NaAuS (space group P63/mmc, #194), V_S^0, 24-atom cell
functional: DFT-PBEsol
remark: doubtful
net spin magnetic moment per cell: 0.005 Bohr magnetons

CaScMg4Cu4 (space group P-1, #2)
functional: DFT-HSE06
remark: doubtful: the cell and its end members may not have kept one structure
ΔE_mix vs. C2/m CaMg2Cu2 and C2/m ScMg2Cu2: 37.77 meV atom⁻¹

MnFeCo2Ni4 (space group P4/mmm, #123), Al_Co (next to 4 Mn and 8 Ni), 1 in 8
functional: PET-OMat-S (machine-learned potential)
energy of substitution: -1.31 eV

LaPtAs (space group P63/mmc, #194), Pb_As, 1 in 12
functional: DFT-HSE06
DOS near EF (about ±0.4 eV): 0.171 states/eV per atom

In4P2AsSb (space group Cm, #8), Si_As (site 2 of 2), 1 in 4
functional: r2SCAN+D3(BJ)
remark: doubtful
energy of substitution: 1.62 eV

LiIrPb2O6 (space group R3), Bi substituting for Pb (site 2 of 2), 1 in 8
functional: r2SCAN+SOC
energy of substitution: -0.24 eV

Rb3KAu2Sb2 (space group Pm, #6)
functional: DD-r2SCANH
calculated widest gap in the density of states around EF: 2.011 eV
calculated ε(lowest unoccupied) − ε(highest occupied): 2.011 eV

Cu3In (space group I4/mmm, #139), Pd_Cu (site 2 of 2), 1 in 24
functional: HSEsol
DOS near EF (about ±0.4 eV): 0.221 states/eV per atom

WSi5C6 (space group P2), N substituting for C (next to 3 Si and 1 W), 1 in 12
functional: DFT-r2SCAN
energy of substitution: -0.48 eV

Be6NiZn (space group R-3m, #166), Fe_Be (next to 10 Be, 1 Ni and 3 Zn), 1 in 24
functional: DFT-PBEsol
DOS near EF (about ±0.4 eV): 0.266 states/eV per atom
spin polarisation of the electronic states near the Fermi level: -1.83 %
net spin magnetic moment per cell: 1.87 Bohr magnetons
maximum atom-resolved spin moment: 1.409 Bohr magnetons

LaAuGaAl2, film, in (100) orientation,, about 9 Å thick ({100} on the underlying tetragonal axes), with Sn for the outermost Al
functional: DFT-r2SCAN
work function Φ: 4.08 eV

In4GaP5(100) surface (space group I-4, #82), 18.3 Å film
functional: DFT-r2SCAN
CBM depth below vacuum: 3.49 eV

KSrRhH6 (space group F-43m, #216)
functional: r2SCAN+D3(BJ)-ATM
ΔHf: -0.59 eV/atom

NiCuAl3 (space group P3m1, #156)
functional: optB88-vdW
remark: doubtful: it includes the strain energy of another functional's geometry
ΔHf: -0.45 eV/atom

scheelite-type AgReO4, Pb_Ag, 12.5% Pb
functional: DFT-r2SCAN
calculated widest gap in the density of states around EF: 2.151 eV
calculated ε(lowest unoccupied) − ε(highest occupied): 0.000 eV

SrCoNi2(11-20) surface (space group R-3m, #166), 6.0 Å film
functional: PBEsol+DMFT
calculated energy gap: 0.00 eV